Crystal, Symmetry, System, Method, Remark, Result, lab value
orthorhombic boron nitride, #42, -, DFT (LDA), doubtful: it includes the strain energy of another functional's geometry, formation enthalpy -1.50 eV/atom, "BN (hexagonal, P63/mmc): formation enthalpy = -59.97 kcal/mol (298 K, fluorine combustion calorimetry)"
orthorhombic ordered W0.5Mo0.5Te2, #51, "2D sheet, 1 layer", DFT-r2SCAN, -, calculated VBM–CBM gap 1.20 eV, -
orthorhombic Cu2In2HfSnO8, #44, -, DFT-PBEsol, -, magnetic moment per atom 0.02 μB/atom, -
trigonal In2AlPSb2, #156, -, DFT-PBEsol, -, N(E) within ~0.2 eV of E_F 0.062 states/eV per atom; polycrystalline shear modulus in the Voigt-Reuss-Hill approximation 23.07 GPa; Hill Young's modulus E_H 60.11 GPa; elastic modulus C11 81.54 GPa; elastic modulus C12 35.45 GPa; elastic modulus C13 30.84 GPa, -